{"compound": "K2PrSbS4", "space_group": "P-1", "method": "r2SCAN+rVV10", "ΔEf [eV per atom]": -1.48}
{"compound": "IrTe3", "space_group": "Pnnm", "system": "gap: G0W0, wavelength: 365, period: 100, width: 30, height: 150", "method": "r2SCAN+rVV10 with the gap of G₀W₀@r2SCAN, with independent particles", "film n at 365 nm": 3.38, "film k at 365 nm": 2.76}
{"compound": "Cd7Ga3Sb3S7", "space_group": "Pmm2", "method": "DFT-r2SCAN", "mass density [g/cm³]": 4.99, "decomposition energy ΔEd (compound minus competing phases) [meV/atom]": 18, "atomisation energy per atom [eV per atom]": 2.84}
{"compound": "Cs2NaFeF6", "space_group": "Fm-3m", "method": "DFT-r2SCAN", "mass density [g/cm³]": 4.60, "decomposition energy ΔEd (compound minus competing phases) [meV/atom]": -30, "atomisation energy per atom [eV per atom]": 4.18}
{"compound": "CuPt-ordered Ga2AsP", "method": "DFT-HSE06", "theoretical minimum direct band gap [eV]": 1.92, "experiment": "GaP0.5As0.5 (alloy, F-43m): smallest direct gap = 2.04 eV (polycrystal, 1e+17 carriers per cm³, 300 K, electroreflectance)"}
{"compound": "CuGeAsSe", "space_group": "R3m", "method": "DFT-r2SCAN", "modulus of rigidity (G) [GPa]": 32, "Young's modulus (Y) [GPa]": 82}
{"compound": "Rb2Ni2Cr3O12", "space_group": "P213", "system": "temperature: 300", "method": "Boltzmann equation in r2SCAN+U", "remark": "without scattering by spins", "r2SCAN+U BTE lattice thermal conductivity κ_lat at 300 K, averaged over x, y and z [W m-1 K-1]": 0.90, "lowest directional κL at 300 K (r2SCAN+U, phonon BTE) [W m-1 K-1]": 0.90, "ratio of maximum to minimum directional lattice thermal conductivity at 300 K from the Boltzmann transport equation with r2SCAN+U": 1.00}
{"compound": "SrLaAlSiO6(110) slab", "space_group": "F-43m", "method": "DFT-r2SCAN", "surface formation energy [J/m^2]": 1.55}
{"compound": "Ge2ON2", "space_group": "Imm2", "method": "G₀W₀@r2SCAN (with r2SCAN's spin-orbit coupling added)", "theoretical lowest direct G₀W₀ quasiparticle gap including SOC [eV]": 5.17, "theoretical G0W0+SOC direct–fundamental gap difference [eV]": 0.32}
{"compound": "InGeP", "space_group": "P3m1", "system": "temperature: 300", "method": "Boltzmann equation in PET-MAD, on a structure that the potential relaxed and DFT didn't", "off-diagonal fraction κOD/κL at 300 K (phonon Boltzmann transport, MLFF) [%]": 0.00, "τ_4ph⁻¹/τ_tot⁻¹ for heat-carrying phonons at T = 300 K (machine-learned potential, Boltzmann equation) [%]": 15.0, "Λ at κ_cum/κL = 0.5 (MLP-based phonon BTE, 300 K) [nm]": 279.2, "κ_lat (a axis, 300 K, MLIP-BTE) [W m-1 K-1]": 31.37, "κL along b at 300 K (BTE, MLIP) [W m-1 K-1]": 31.37, "c-axis lattice thermal conductivity at 300 K from the Boltzmann transport equation with a machine-learned potential [W m-1 K-1]": 29.37}
{"compound": "K3Na3MgMn12Ga4As12Te4(01-11) slab", "space_group": "P-3m1", "method": "DFT-r2SCAN", "surface formation energy [J/m^2]": 0.52}
{"compound": "Ba3CeSe7", "space_group": "Imm2", "method": "DFT-HSE06", "theoretical E_gap [eV]": 1.75}
{"compound": "Al2CTe", "space_group": "I-42d", "method": "DFT-r2SCAN", "a-axis lattice thermal conductivity at 300 K (r2SCAN, phonon BTE) [W m-1 K-1]": 19.51, "BTE-calculated b-direction phonon thermal conductivity κph at 300 K in r2SCAN [W m-1 K-1]": 19.51, "phonon thermal conductivity along the c axis at 300 K from r2SCAN Boltzmann transport calculations [W m-1 K-1]": 22.65, "MFP below which phonons contribute 50% of κ_lat at 300 K (r²SCAN, BTE) [nm]": 187.7, "isotopically pure average lattice thermal conductivity at 300 K (r2SCAN, BTE) [W m-1 K-1]": 21.84, "τ_4ph⁻¹/τ_tot⁻¹ for heat-carrying modes (r2SCAN-BTE, T = 300 K) [%]": 3.4}
{"compound": "MgAg4", "space_group": "I4/m", "method": "DFT-r2SCAN", "room-temperature resistivity [uOhm cm]": 2.9}
{"compound": "BaSrB4C4", "space_group": "I422", "system": "carriers: electrons", "method": "a model fitted to full electron-phonon transport (PBEsol, on bands fitted to HSE06's)", "maximum n-type power factor [μW/(cm K²)]": 16}
{"compound": "Ca5Zr3Nb2C4O6", "space_group": "R-3m", "method": "DFT-r2SCAN", "ΔEf [eV per atom]": -2.23}
{"compound": "Cd3ZnSn4As8(101) slab", "space_group": "P-4", "method": "r2SCAN+rVV10", "surface formation energy [J/m^2]": 0.80}
{"compound": "K3CuO2F2", "space_group": "Immm", "method": "r2SCAN+rVV10", "theoretical E_gap [eV]": 1.31}
{"compound": "GaS", "space_group": "P-3m1", "method": "DFT-r2SCAN", "magnetic moment [Bohr magnetons per atom]": 0.00}
{"compound": "La3CI6", "space_group": "P-1", "system": "temperature: 300", "method": "Boltzmann equation in PET-MAD, on a structure that the potential relaxed and DFT didn't", "off-diagonal fraction κOD/κL at 300 K (phonon Boltzmann transport, MLFF) [%]": 24.14, "τ_4ph⁻¹/τ_tot⁻¹ for heat-carrying phonons at T = 300 K (machine-learned potential, Boltzmann equation) [%]": 18.4, "Λ at κ_cum/κL = 0.5 (MLP-based phonon BTE, 300 K) [nm]": 14.4, "κ_lat (a axis, 300 K, MLIP-BTE) [W m-1 K-1]": 0.25, "κL along b at 300 K (BTE, MLIP) [W m-1 K-1]": 0.22, "c-axis lattice thermal conductivity at 300 K from the Boltzmann transport equation with a machine-learned potential [W m-1 K-1]": 0.23}
{"compound": "Zr3NbNi2", "space_group": "Fd-3m", "method": "DFT-r2SCAN", "ΔEf [eV per atom]": -0.20}
{"compound": "BiGaSe2(10-11) slab", "space_group": "R-3m", "method": "r2SCAN+rVV10", "remark": "perhaps lowered by a distortion", "surface formation energy [J/m^2]": 0.36}
{"compound": "LaTa3O6", "space_group": "P6322", "method": "DFT-r2SCAN", "ΔEf [eV per atom]": -2.96}
{"compound": "LaOSe", "space_group": "Cmce", "system": "(100) surface", "method": "DFT-r2SCAN", "remark": "may be polar", "surface formation energy [J/m^2]": 1.54}
{"compound": "TiTe5", "space_group": "Cmcm", "method": "r2SCAN+D4", "B0 [GPa]": 24}
{"compound": "HfZrO4", "space_group": "P4/nbm", "method": "DFT-r2SCAN", "mass density [g/cm³]": 8.33, "atomisation energy per atom [eV per atom]": 7.63}
{"compound": "Pd8Te", "space_group": "I4/mmm", "method": "the bands' velocities (r2SCAN, with PBEsol's spin-orbit correction)", "Drude plasma energy at the r2SCAN level, with any correction for the spin-orbit interaction [eV]": 4.16}
{"compound": "LiBeP", "space_group": "P6_3mc", "method": "DFT-HSE06", "theoretical E_gap [eV]": 2.17}
{"compound": "Pd3SnO8", "space_group": "P21/c", "method": "DFT-r2SCAN", "magnetic moment [Bohr magnetons per atom]": 0.00}
{"compound": "BiGeTe3", "space_group": "R-3", "system": "temperature: 900, carriers: holes, doping: 19", "method": "phonons at Γ and the response to a field (r2SCAN+rVV10)", "DC dielectric constant specified in the AMSET settings": 27.8, "effective polar optical phonon energy [meV]": 15}
{"compound": "BaTeO3", "space_group": "P4_1", "method": "DFT-r2SCAN", "B0 [GPa]": 32}
{"compound": "HgGa2SiAs4(121) slab", "space_group": "I-4", "method": "DFT-r2SCAN", "surface formation energy [J/m^2]": 0.60}